Compound & Space group & Case & Method & Remark & Result \\
\hline
Mn2GeO4 & Pbam & - & r²SCAN & not the ground state & highest spin magnetic moment among all atomic sites 4.349 μB \\
La$_{3}$Ni$_{3}$Ge$_{2}$(001) surface & No. 63 & 7.9-Å-thick slab & MACE-MPA-0 (machine-learned potential) & - & surface energy 0.9 J/m² \\
SrMg$_{4}$Ge$_{3}$ & No. 123 & neutral Ge vacancy defect (VGe) (8-fold site), 32-atom host supercell, chemical potentials taken from the elemental phases & r²SCAN & - & E$_{f}$ 2.5 eV \\
MgTiAu$_{4}$(110) surface & No. 123 & 9.6-Å-thick slab & HSE12s & - & vacuum work function 4.4 eV \\
cadmium metagermanate perovskite & - & - & LDA & - & calculated largest spacing between adjacent energy levels near the Fermi level 1.232 eV; calculated E$_{LUMO}$ − E$_{HOMO}$ 1.232 eV \\
VMo$_{7}$ & No. 166 & neutral vanadium-on-Mo antisite (site 2 of 3), 32-atom simulation cell, V-rich chemical potentials & GGA-PBEsol & - & E$_{f}$ -0.4 eV \\
Ge$_{2}$S$_{3}$Te & - & 2D sheet & r²SCAN+rVV10 & - & mean density of states in a window of roughly ±0.4 eV centred on E$_{F}$ 0.201 states/eV per atom \\
In$_{2}$AsSb & No. 26 & neutral O interstitial defect ($\mathrm{O_{i}}$), 32-atom host supercell, chemical potentials taken from the elemental phases & LAK & doubtful: it includes the strain energy of another functional's geometry & E$_{f}$ -1.1 eV \\
Ti3Ir2NiIn2Al & - & (010) film, about 13 Å thick (on the ordered crystal's own axes) & GAM & - & vacuum work function 4.2 eV \\
Tl$_{2}$HfSe$_{3}$ & No. 11 & - & r²SCAN & - & calculated direct band gap 0.804 eV \\
La4Cu3S4O4 & Fmm2 & neutral Cu vacancy (site 2 of 2), 30-atom cell, from the pure elements & r²SCAN & - & E$_{f}$ 1.1 eV \\
TiAl$_{2}$ & No. 141 & W replacing Al (WAl) (next to 8 Al and 4 Ti), 1-in-16 replacement & r²SCAN+rVV10 & - & ΔE$_{sub}$ 1.1 eV \\
RhTe6I3 & R-3c & Ni substituting for Rh, 1 in 4 & HSE06 & doubtful & calculated largest spacing between adjacent energy levels near the Fermi level 0.746 eV \\
Ta$_{2}$O$_{5}$ (tantalum pentoxide) & No. 65 & Y replacing Ta (YTa), 1-in-8 replacement & SevenNet-l3i5 (machine-learned potential) & - & ΔE$_{sub}$ 2.9 eV \\
Hf$_{2}$VS$_{3}$Se$_{3}$ & No. 8 & 2D sheet, 1 monolayer & HSE06+D3(BJ) & doubtful & calculated band gap E$_{g}$ 0.4 eV \\
VPdAu(110) surface & No. 107 & 13.6-Å-thick slab & SevenNet-0 (machine-learned potential) & - & surface energy 1.4 J/m² \\